Calculated properties

Nb3 O24 P6 Sc1 [R3], temp. 300 K
functional: r²SCAN
wavenumber below which modes carry 90% of the heat in a polycrystal with 100 nm grains: 272 cm⁻¹

V2IrN (vanadium iridium nitride) [R3m]
functional: r²SCAN
electric field gradient (EFG) V_zz at iridium nuclei: -14.1 ×10²¹ V/m²
quadrupole asymmetry parameter for iridium: 0.00
Ir NQCC (absolute value): 278 MHz
highest-frequency Ir NQR line: 139 MHz

intermetallic Nb6Rh5Ir [Immm]
functional: r²SCAN
electric field gradient (EFG) V_zz at iridium nuclei: 3.16 ×10²¹ V/m²
quadrupole asymmetry parameter for iridium: 0.17
Ir NQCC (absolute value): 62.3 MHz
highest-frequency Ir NQR line: 31.3 MHz

intermetallic HfMnRu2 [P4/mmm]
functional: r²SCAN + spin-orbit coupling
orbital moment μ_L of Hf for spins parallel to the c axis: -0.008 μB
orbital moment μ_L of Mn for spins parallel to the c axis: 0.026 μB
orbital moment μ_L of Ru for spins parallel to the c axis: 0.021 μB
Mn orbital moment for magnetization along the a axis: 0.029 μB
Ru orbital moment for magnetization along the a axis: 0.025 μB